First-principles data

When a Ga atom (bonded to 3 C, and to O of the surface) of intact adsorbed GaMe3 on bare amorphous InGaZnO4 (coverage 0.86 per nm²) is calculated with HSE06 ΔSCF on r²SCAN+rVV10 geometries (remark: not checked against measurements; one small patch, and a learned potential made the glass; at best metastable, as a reacted form is lower), the core-level Ga 2p3/2 binding-energy shift (relative to Ga bonded to 3 C in gaseous GaMe3) is -0.95 eV.